Computed values

| formula | symmetry | case | functional | remark | result |
|---|---|---|---|---|---|
| TaTiCo$_{2}$Pt$_{2}$Al$_{2}$ | P2/m | 2/2 superlattice | PBEsol | - | near-Fermi-level density of states (DOS, window half-width ≈ 0.4 eV) 0.756 states/eV per atom |
| Tl2Al2P2SbAs | Pm | 2 + 2 superlattice | r2SCAN | - | average distance from As to its 4 nearest neighbors 2.543 Å; average distance from Sb to its 4 nearest neighbors 2.688 Å |
| Ti$_{2}$Ru$_{3}$Bi$_{2}$ | R3m | - | r2SCAN | - | m$_{h}$* (harmonic average over directions) 0.495 m_e |
| PdNiGe | P4/nmm | - | PBEsol | - | near-Fermi-level density of states (DOS, window half-width ≈ 0.4 eV) 0.223 states/eV per atom |
| ZrTiGe | P4/nmm | - | WC | - | near-Fermi-level density of states (DOS, window half-width ≈ 0.4 eV) 0.835 states/eV per atom |
| A15 trimolybdenum silicide | - | - | PBEsol+DMFT | - | max. long-lived d moment (PM state) 0.032 μ_B; max. instantaneous d moment 1.740 μ_B; quasiparticle mass enhancement 1.093 |
| CaIrPtGe$_{2}$ | P4/nmm | - | rMS-RPBEl | doubtful: it includes the strain energy of another functional's geometry | formation energy from the elements -0.76 eV/atom |
| VRu$_{2}$Zn | P4/mmm | - | PBEsol | - | formation energy from the elements -0.22 eV/atom |
| Ta$_{2}$AsP | Pmm2 | 2/2 superlattice | r2SCAN | - | calculated bandgap 0.00 eV |
| Zr4MnFe3 | P4/mmm | - | HISS | - | near-Fermi-level density of states (DOS, window half-width ≈ 0.4 eV) 0.217 states/eV per atom |
| TaSeS | R3m | 2 + 2 superlattice | r2SCAN+D3(BJ) | - | density 7.747 g/cm³; mean nearest-neighbor separation 2.528 Å; lattice parameter along the a axis 3.424 Å; lattice parameter c 36.99 Å; average distance from S to its 3 nearest neighbors 2.477 Å; average distance from Se to its 3 nearest neighbors 2.580 Å |
| CuBSeS | P-4 | 2 + 2 superlattice | PBEsol | - | m$_{h}$* (harmonic average over directions) 0.537 m_e; G$_{H}$ 58.27 GPa; Hill-averaged Young's modulus 149.2 GPa; optical transition energy (median) 4.853 eV; VRH Poisson's ratio 0.281; speed of sound (longitudinal, polycrystalline) 6.131 km/s |
| SrZrAs$_{2}$ | P6$_{3}$/mmc | - | HSE06 | - | calculated bandgap 0.00 eV |
| FeReAu2Ga4 | Pmm2 | 1 + 1 superlattice | r2SCAN | doubtful | formation energy from the elements 0.01 eV/atom |
| FeCo2Pt2Pd3 | P4/nmm | 2 + 2 superlattice | SOGGA | - | mean atomic volume 13.2 Å³ per atom |
| Al$_{2}$S$_{2}$Te | I4$_{1}$md | - | PET-OMat-S (machine-learned potential) | - | G$_{H}$ 17.16 GPa; Hill-averaged Young's modulus 41.76 GPa; C11 54.39 GPa; C12 6.96 GPa; C13 13.30 GPa; C33 45.49 GPa |